| crystal | case | method | remark | result |
|---|---|---|---|---|
| a free-standing (110) film of 6 cation layers cut from rutile (P42/mnm) GeO2 | 2×1 cell, bare, doped with 2 La for Ge and 1 O vacancy per 36 Å² cell, dopants in the second cation layer | r²SCAN+rVV10 | not checked against measurements; the k-mesh can miss a band edge | ionisation energy (face near the dopants) 6.59 eV; ionisation energy (far face) 8.19 eV; electron affinity (face near the dopants) 4.88 eV; electron affinity (far face) 6.48 eV; calculated band gap (counting any surface states) 1.70 eV |
| a free-standing (10-10) film of 6 cation layers cut from wurtzite (P63mc) GaN | 2×1 cell, bare, doped with 1 Y for Ga per 33 Å² cell, dopants in the second cation layer | one-shot HSE06 on r²SCAN+rVV10 orbitals and geometries | not checked against measurements; the k-mesh can miss a band edge | ionisation energy (face near the dopants) 5.96 eV; ionisation energy (far face) 6.52 eV; electron affinity (face near the dopants) 3.28 eV; electron affinity (far face) 3.83 eV; calculated band gap (counting any surface states) 2.69 eV |
| polar o-phase (Pca21) ZrO2 (010) film with 6 layers of metal ions and vacuum on both sides | polar axis c, 2×1 cell, bare, doped with 2 N for O and 1 O vacancy per 54 Å² cell, dopants in the outermost cation layer | one-shot HSE06 on r²SCAN+rVV10 orbitals and geometries | not checked against measurements; the k-mesh can miss a band edge | ionisation energy (face near the dopants) 7.34 eV; ionisation energy (far face) 8.41 eV; electron affinity (face near the dopants) 2.78 eV; electron affinity (far face) 3.84 eV; calculated band gap (counting any surface states) 4.56 eV |
| polar o-phase (Pca21) Hf0.5Zr0.5O2 (100) film with 6 layers of metal ions and vacuum on both sides | polar axis c, Hf and Zr in alternate planes, 1×2 cell, bare, doped with 1 N for O and 1 F for O per 51 Å² cell, dopants in the outermost cation layer at the face with the lower vacuum level before doping | r²SCAN+rVV10 | not checked against measurements; the doped film is only metastable; the k-mesh can miss a band edge | ionisation energy (face with the higher vacuum level before doping) 7.59 eV; ionisation energy (face with the lower vacuum level before doping) 7.01 eV; electron affinity (face with the higher vacuum level before doping) 3.72 eV; electron affinity (face with the lower vacuum level before doping) 3.15 eV; calculated band gap (counting any surface states) 3.86 eV |
| polar o-phase (Pca21) HfO2 (111) film with 6 layers of metal ions and vacuum on both sides | polar axis c, 1×2 cell, with 2 × (OH⁻ added on the positive face and H⁺ added on the negative face), doped with 1 Si for Hf per 90 Å² cell, dopants in the outermost cation layer at the polarization's negative face | r²SCAN+rVV10 | not checked against measurements; sensitive to the arrangement of H; the k-mesh can miss a band edge | ionisation energy (polarization's positive face) 6.43 eV; ionisation energy (polarization's negative face) 6.36 eV; electron affinity (polarization's positive face) 1.95 eV; electron affinity (polarization's negative face) 1.88 eV; calculated band gap (counting any surface states) 4.47 eV |
| free-standing HfO2 slab (parent phase: monoclinic P21/c, orientation: (001), cation layers: 6) | 2×1 cell, bare, doped with 1 Al for Hf and 1 F for O per 53 Å² cell, dopants in the second cation layer | r²SCAN+rVV10 | not checked against measurements; the k-mesh can miss a band edge | ionisation energy (face near the dopants) 7.43 eV; ionisation energy (far face) 7.40 eV; electron affinity (face near the dopants) 3.24 eV; electron affinity (far face) 3.22 eV; calculated band gap (counting any surface states) 4.19 eV |
| free-standing ZrO2 slab (parent phase: monoclinic P21/c, orientation: (111), cation layers: 6) | bare, doped with 2 Y for Zr and 1 O vacancy per 49 Å² cell, dopants in the outermost cation layer | one-shot HSE06 on r²SCAN+rVV10 orbitals and geometries | not checked against measurements; the k-mesh can miss a band edge | ionisation energy (face near the dopants) 7.40 eV; ionisation energy (far face) 7.67 eV; electron affinity (face near the dopants) 2.21 eV; electron affinity (far face) 2.48 eV; calculated band gap (counting any surface states) 5.19 eV |
| free-standing HfO2 slab (parent phase: monoclinic P21/c, orientation: (-101), cation layers: 8) | with 3 HCl taken up on each face per 35 Å² cell | r²SCAN+rVV10 | the same calculation in HSE06 missed its lab check; some molecules are loosely bound and turn easily; sensitive to the arrangement of H; the k-mesh can miss a band edge | ionisation energy (from the bulk band edge, mean of both faces) 8.79 eV |
| free-standing GeO2(101) thin film (rutile, P42/mnm, 6 cation layers) | in-plane lattice relaxed, with areas as cut, bare | r²SCAN+rVV10 | not checked against measurements; the k-mesh can miss a band edge | ionisation energy (mean of both faces) 7.92 eV; electron affinity (mean of both faces) 5.93 eV; calculated band gap (counting any surface states) 1.99 eV |
| free-standing ZrO2 slab (parent phase: monoclinic P21/c, orientation: (001), cation layers: 6) | 2×1 cell, bare, doped with 1 Sn for Zr per 54 Å² cell, dopants in the middle layers | r²SCAN+rVV10 | not checked against measurements; the k-mesh can miss a band edge | ionisation energy (face with the higher vacuum level) 8.15 eV; ionisation energy (face with the lower vacuum level) 7.95 eV; electron affinity (face with the higher vacuum level) 4.12 eV; electron affinity (face with the lower vacuum level) 3.93 eV; calculated band gap (counting any surface states) 4.03 eV |
| (0001) slab in vacuum with 2 cation layers cleaved from bulk wurtzite AlN (space group P6_3mc) | 2×2 cell, with 3 × (OH⁻ added on the positive face and H⁺ added on the negative face) per 33 Å² cell | HSE06 on r²SCAN+rVV10 geometries | this method missed its lab check; it may have no barrier to the lower form; sensitive to the arrangement of H; only metastable; the k-mesh can miss a band edge | ionisation energy (from the bulk band edge, polarization's positive face) 7.54 eV; ionisation energy (from the bulk band edge, polarization's negative face) 5.32 eV |
| polar o-phase (Pca21) Hf0.5Zr0.5O2 (001) film with 6 layers of metal ions and vacuum on both sides | polar axis c, Hf and Zr in alternate planes, 1×2 cell, with 2 × (OH⁻ added on the positive face and H⁺ added on the negative face), doped with 2 Sm for Hf and 1 O vacancy per 53 Å² cell, dopants in the outermost cation layer at the polarization's positive face | one-shot HSE06 on r²SCAN+rVV10 orbitals and geometries | not checked against measurements; includes a lasting rearrangement of the host; sensitive to the arrangement of H; the k-mesh can miss a band edge; 4f levels left out | ionisation energy (polarization's positive face) 7.01 eV; ionisation energy (polarization's negative face) 6.32 eV; electron affinity (polarization's positive face) 2.01 eV; electron affinity (polarization's negative face) 1.32 eV; calculated band gap (counting any surface states) 5.01 eV |
| (10-10) slab in vacuum with 6 cation layers cleaved from bulk wurtzite ZnO (space group P6_3mc) | 2×1 cell, bare, doped with 1 In for Zn and 1 N for O per 34 Å² cell, dopants in the second cation layer | r²SCAN+rVV10 | not checked against measurements; the k-mesh can miss a band edge | ionisation energy (face near the dopants) 5.81 eV; ionisation energy (far face) 5.82 eV; electron affinity (face near the dopants) 4.86 eV; electron affinity (far face) 4.87 eV; calculated band gap (counting any surface states) 0.95 eV |
| free-standing ZrO2 slab (parent phase: monoclinic P21/c, orientation: (-111), cation layers: 6) | bare, doped with 1 Ba for Zr and 1 O vacancy per 44 Å² cell, dopants in the outermost cation layer | one-shot HSE06 on r²SCAN+rVV10 orbitals and geometries | not checked against measurements; the k-mesh can miss a band edge | ionisation energy (face near the dopants) 5.85 eV; ionisation energy (far face) 7.60 eV; electron affinity (face near the dopants) 0.77 eV; electron affinity (far face) 2.52 eV; calculated band gap (counting any surface states) 5.08 eV |
| a free-standing (01-11) film of 6 cation layers cut from hexagonal (P-3m1) La2O3 | indexed on a 3.9 × 3.9 × 6.1 Å cell, 2×1 cell, with 2 × (O added as a peroxide) on each face per 55 Å² cell | r²SCAN+rVV10 | the same calculation in HSE06 missed its lab check; the k-mesh can miss a band edge | ionisation energy (from the bulk band edge, mean of both faces) 6.20 eV |
| a free-standing (101) film of 6 cation layers cut from tetragonal (P42/nmc) ZrO2 | indexed on a 3.6 × 3.6 × 5.2 Å cell, 1×2 cell, bare, doped with 1 Si for Zr per 91 Å² cell, dopants in the middle layers | r²SCAN+rVV10 | not checked against measurements; the k-mesh can miss a band edge | ionisation energy (mean of both faces) 7.24 eV; electron affinity (mean of both faces) 2.83 eV; calculated band gap (counting any surface states) 4.41 eV |
| a free-standing (101) film of 6 cation layers cut from anatase (I41/amd) TiO2 | 2×1 cell, bare, doped with 1 La for Ti and 1 interstitial H per 39 Å² cell, dopants in the middle layers | one-shot HSE06 on r²SCAN+rVV10 orbitals and geometries | not checked against measurements; the k-mesh can miss a band edge | ionisation energy (face with the higher vacuum level) 8.33 eV; ionisation energy (face with the lower vacuum level) 8.21 eV |
| free-standing (101)-oriented anatase TiO2 film (I41/amd, 6 cation layers thick) | 2×1 cell, bare, doped with 2 Lu for Ti and 1 O vacancy per 39 Å² cell, dopants in the middle layers | one-shot HSE06 on r²SCAN+rVV10 orbitals and geometries | not checked against measurements; the k-mesh can miss a band edge; 4f levels left out | ionisation energy (face with the higher vacuum level) 8.42 eV; ionisation energy (face with the lower vacuum level) 7.93 eV |
| polar o-phase (Pca21) ZrO2 (100) film with 6 layers of metal ions and vacuum on both sides | polar axis c, 1×2 cell, bare, doped with 1 Al for Zr and 1 F for O per 51 Å² cell, dopants in the second cation layer | r²SCAN+rVV10 | not checked against measurements; the k-mesh can miss a band edge | ionisation energy (face near the dopants) 7.92 eV; ionisation energy (far face) 7.58 eV; electron affinity (face near the dopants) 3.91 eV; electron affinity (far face) 3.57 eV; calculated band gap (counting any surface states) 4.01 eV |
| zb-ZnO (F-43m) (110) free-standing film of 10 cation layers | indexed on a 4.5 × 4.5 × 4.5 Å cell, 2×2 cell, with 3 HF taken up on each face per 58 Å² cell | one-shot HSE06 on r²SCAN+rVV10 orbitals and geometries | this method missed its lab check; sensitive to the arrangement of H; the k-mesh can miss a band edge | ionisation energy (from the bulk band edge, mean of both faces) 7.53 eV |
| polar o-phase (Pca21) HfO2 (100) film with 6 layers of metal ions and vacuum on both sides | polar axis c, 1×2 cell, bare, doped with 1 Ba for Hf and 1 O vacancy per 51 Å² cell, dopants in the middle layers | r²SCAN+rVV10 | not checked against measurements; the k-mesh can miss a band edge | ionisation energy (face with the higher vacuum level) 7.67 eV; ionisation energy (face with the lower vacuum level) 6.72 eV; electron affinity (face with the higher vacuum level) 4.23 eV; electron affinity (face with the lower vacuum level) 3.28 eV; calculated band gap (counting any surface states) 3.44 eV |
| free-standing SnO2(101) thin film (rutile, P42/mnm, 2 cation layers) | bare | r²SCAN+rVV10 | the same calculation in HSE06 missed its lab check; the k-mesh can miss a band edge | ionisation energy (from the bulk band edge, mean of both faces) 7.93 eV |